Crystal	Symmetry	Method	Formation energy [eV/atom]
Cd₈SO₄SeTe₂	Pm	DFT-r2SCAN	-0.80
Ru₂Ir₂CuAl₃	R3̄m	PET-OMAD-S (machine-learned potential)	-0.50